Calculated properties

When Nb4Rh [Fmmm] is calculated with DFT (r2SCAN), the main component V_zz of the EFG tensor at Rh is -8.33 ×10²¹ V/m² and the (V_xx − V_yy)/V_zz at the Rh site is 0.40.

When Rb6Ge2O7 [P21/c] is calculated with DFT (r2SCAN), the main component V_zz of the EFG tensor at Ge is 11.1 ×10²¹ V/m², the (V_xx − V_yy)/V_zz at the Ge site is 0.03, the absolute value of the nuclear quadrupole coupling constant of germanium is 52.8 MHz and the max. NQR freq. (Ge) is 8.80 MHz.

We ran r2SCAN+rVV10 on ErH2Cl [P-3m1] and found that its main component V_zz of the EFG tensor at Cl is 0.31 ×10²¹ V/m², its (V_xx − V_yy)/V_zz at the Cl site is 0.00, its absolute value of the nuclear quadrupole coupling constant of chlorine is 0.613 MHz and its max. NQR freq. (Cl) is 0.307 MHz.

When Au2 K1 O4 [I41/a, no. 88] is calculated with DFT (r2SCAN), the main component V_zz of the EFG tensor at K is 0.22 ×10²¹ V/m², the (V_xx − V_yy)/V_zz at the K site is 0.00, the absolute value of the nuclear quadrupole coupling constant of potassium is 0.324 MHz, the max. NQR freq. (K) is 0.162 MHz, the main component V_zz of the EFG tensor at O is 11.1 ×10²¹ V/m² and the (V_xx − V_yy)/V_zz at the O site is 0.60.

We ran DFT (r2SCAN) on SrPd3Ga5 [Cmcm] and found that its main component V_zz of the EFG tensor at Sr is 1.43 ×10²¹ V/m², its (V_xx − V_yy)/V_zz at the Sr site is 0.73, its absolute value of the nuclear quadrupole coupling constant of strontium is 10.6 MHz and its max. NQR freq. (Sr) is 1.69 MHz.

When Cl4 In1 K2 Rb1 [P2/m, no. 10] is calculated with r2SCAN+rVV10, the main component V_zz of the EFG tensor at Rb is -0.89 ×10²¹ V/m², the (V_xx − V_yy)/V_zz at the Rb site is 0.64, the absolute value of the nuclear quadrupole coupling constant of rubidium is 2.86 MHz, the max. NQR freq. (Rb) is 1.52 MHz, the main component V_zz of the EFG tensor at In is -0.68 ×10²¹ V/m² and the (V_xx − V_yy)/V_zz at the In site is 0.09.

When Pd1 Ru1 Sc4 [P4/mmm, no. 123] is calculated with DFT (r2SCAN), the main component V_zz of the EFG tensor at Ru is 3.94 ×10²¹ V/m², the (V_xx − V_yy)/V_zz at the Ru site is 0.00, the absolute value of the nuclear quadrupole coupling constant of ruthenium is 43.9 MHz, the max. NQR freq. (Ru) is 13.2 MHz, the main component V_zz of the EFG tensor at Pd is -2.34 ×10²¹ V/m² and the (V_xx − V_yy)/V_zz at the Pd site is 0.00.

When KNa3Cd4F12 [Im-3] is calculated with DFT (r2SCAN), the main component V_zz of the EFG tensor at K is 0.00 ×10²¹ V/m², the main component V_zz of the EFG tensor at Na is 2.57 ×10²¹ V/m², the (V_xx − V_yy)/V_zz at the Na site is 0.15, the absolute value of the nuclear quadrupole coupling constant of sodium is 6.47 MHz, the max. NQR freq. (Na) is 3.24 MHz and the main component V_zz of the EFG tensor at Cd is 0.27 ×10²¹ V/m².

When Ag1 Ca2 F6 [P-1, no. 2] is calculated with DFT (r2SCAN), the main component V_zz of the EFG tensor at Ag is -18.3 ×10²¹ V/m², the (V_xx − V_yy)/V_zz at the Ag site is 0.37, the main component V_zz of the EFG tensor at Ca is 1.22 ×10²¹ V/m², the (V_xx − V_yy)/V_zz at the Ca site is 0.74, the absolute value of the nuclear quadrupole coupling constant of calcium is 1.21 MHz and the max. NQR freq. (Ca) is 0.243 MHz.

When RbLi3Se2 [C2/m] is calculated with DFT (r2SCAN), the main component V_zz of the EFG tensor at Rb is -2.63 ×10²¹ V/m², the (V_xx − V_yy)/V_zz at the Rb site is 0.84, the absolute value of the nuclear quadrupole coupling constant of rubidium is 8.47 MHz and the max. NQR freq. (Rb) is 4.71 MHz.

When Ca1 Cs3 Np2 O9 [P3m1, no. 156] is calculated with r2SCAN+U, the main component V_zz of the EFG tensor at Ca is -0.34 ×10²¹ V/m², the (V_xx − V_yy)/V_zz at the Ca site is 0.00, the absolute value of the nuclear quadrupole coupling constant of calcium is 0.335 MHz and the max. NQR freq. (Ca) is 0.072 MHz.

We ran r2SCAN+rVV10 on C1 I2 N2 Sr2 [C2/m, no. 12] and found that its main component V_zz of the EFG tensor at N is 1.37 ×10²¹ V/m², its (V_xx − V_yy)/V_zz at the N site is 0.35, its absolute value of the nuclear quadrupole coupling constant of nitrogen is 0.677 MHz, its max. NQR freq. (N) is 0.566 MHz, its main component V_zz of the EFG tensor at I is 6.20 ×10²¹ V/m² and its (V_xx − V_yy)/V_zz at the I site is 0.27.

When LiSrLa3FeO8 [Amm2] is calculated with r2SCAN+U, the main component V_zz of the EFG tensor at Li is 0.08 ×10²¹ V/m², the (V_xx − V_yy)/V_zz at the Li site is 0.36, the absolute value of the nuclear quadrupole coupling constant of lithium is 0.077 MHz, the max. NQR freq. (Li) is 0.039 MHz, the main component V_zz of the EFG tensor at Sr is -3.44 ×10²¹ V/m² and the (V_xx − V_yy)/V_zz at the Sr site is 0.20.

We ran DFT (r2SCAN) on Cu2 Sb1 Ti1 [P4/mmm, no. 123] and found that its main component V_zz of the EFG tensor at Cu is -3.46 ×10²¹ V/m², its (V_xx − V_yy)/V_zz at the Cu site is 0.33, its absolute value of the nuclear quadrupole coupling constant of copper is 18.4 MHz, its max. NQR freq. (Cu) is 9.36 MHz, its main component V_zz of the EFG tensor at Ti is -3.13 ×10²¹ V/m² and its (V_xx − V_yy)/V_zz at the Ti site is 0.00.

When Al1 Hf6 P2 [P-62m, no. 189] is calculated with DFT (r2SCAN), the main component V_zz of the EFG tensor at Al is -2.04 ×10²¹ V/m², the (V_xx − V_yy)/V_zz at the Al site is 0.00, the absolute value of the nuclear quadrupole coupling constant of aluminum is 7.25 MHz, the max. NQR freq. (Al) is 2.17 MHz, the main component V_zz of the EFG tensor at P is 1.32 ×10²¹ V/m² and the (V_xx − V_yy)/V_zz at the P site is 0.00.

When In2 Mn1 S3 Se1 [P1, no. 1] is calculated with r2SCAN+rVV10, the main component V_zz of the EFG tensor at Mn is 1.27 ×10²¹ V/m², the (V_xx − V_yy)/V_zz at the Mn site is 0.27, the absolute value of the nuclear quadrupole coupling constant of manganese is 10.1 MHz, the max. NQR freq. (Mn) is 3.00 MHz, the main component V_zz of the EFG tensor at Se is -19.5 ×10²¹ V/m² and the (V_xx − V_yy)/V_zz at the Se site is 0.46.

We ran r2SCAN+rVV10 on As1 Bi2 S1 Sr6 [P21/c, no. 14] and found that its main component V_zz of the EFG tensor at Bi is -14.9 ×10²¹ V/m², its (V_xx − V_yy)/V_zz at the Bi site is 0.54, its absolute value of the nuclear quadrupole coupling constant of bismuth is 152 MHz, its max. NQR freq. (Bi) is 24.7 MHz, its main component V_zz of the EFG tensor at As is -5.36 ×10²¹ V/m² and its (V_xx − V_yy)/V_zz at the As site is 0.83.

We ran r2SCAN+rVV10 on Ag2HgSnTeSe3 [Cm] and found that its main component V_zz of the EFG tensor at Ag is -4.63 ×10²¹ V/m², its (V_xx − V_yy)/V_zz at the Ag site is 0.55, its main component V_zz of the EFG tensor at Sn is -1.42 ×10²¹ V/m², its (V_xx − V_yy)/V_zz at the Sn site is 0.28, its main component V_zz of the EFG tensor at Te is -40.9 ×10²¹ V/m² and its (V_xx − V_yy)/V_zz at the Te site is 0.84.

When In1 Pt8 Y3 [R3m, no. 160] is calculated with DFT (r2SCAN), the main component V_zz of the EFG tensor at In is -2.09 ×10²¹ V/m², the (V_xx − V_yy)/V_zz at the In site is 0.00, the absolute value of the nuclear quadrupole coupling constant of indium is 39.0 MHz and the max. NQR freq. (In) is 6.50 MHz.

We ran r2SCAN+rVV10 on C10H18O6Zn [P21/c, no. 14] and found that its main component V_zz of the EFG tensor at Zn is 4.11 ×10²¹ V/m², its (V_xx − V_yy)/V_zz at the Zn site is 0.95, its absolute value of the nuclear quadrupole coupling constant of zinc is 12.1 MHz and its max. NQR freq. (Zn) is 3.23 MHz.

We ran DFT (r2SCAN) on Ga2 In1 Rh1 Sc4 [R-3m, no. 166] and found that its main component V_zz of the EFG tensor at Rh is 6.29 ×10²¹ V/m², its (V_xx − V_yy)/V_zz at the Rh site is 0.00, its main component V_zz of the EFG tensor at In is -3.62 ×10²¹ V/m², its (V_xx − V_yy)/V_zz at the In site is 0.00, its absolute value of the nuclear quadrupole coupling constant of indium is 67.6 MHz and its max. NQR freq. (In) is 11.3 MHz.

When Cs4H2S [I-42d] is calculated with r2SCAN+rVV10, the main component V_zz of the EFG tensor at Cs is -7.84 ×10²¹ V/m², the (V_xx − V_yy)/V_zz at the Cs site is 0.75, the absolute value of the nuclear quadrupole coupling constant of cesium is 0.650 MHz, the max. NQR freq. (Cs) is 0.131 MHz, the main component V_zz of the EFG tensor at H is -0.038 ×10²¹ V/m² and the (V_xx − V_yy)/V_zz at the H site is 0.44.

We ran DFT (r2SCAN) on CaCoC [P-1] and found that its main component V_zz of the EFG tensor at Ca is -3.97 ×10²¹ V/m², its (V_xx − V_yy)/V_zz at the Ca site is 0.92, its absolute value of the nuclear quadrupole coupling constant of calcium is 3.92 MHz, its max. NQR freq. (Ca) is 0.762 MHz, its main component V_zz of the EFG tensor at Co is -6.50 ×10²¹ V/m² and its (V_xx − V_yy)/V_zz at the Co site is 0.04.

We ran r2SCAN+rVV10 on CdH10C8O12 [P-1, no. 2] and found that its main component V_zz of the EFG tensor at Cd is -7.06 ×10²¹ V/m² and its (V_xx − V_yy)/V_zz at the Cd site is 0.93.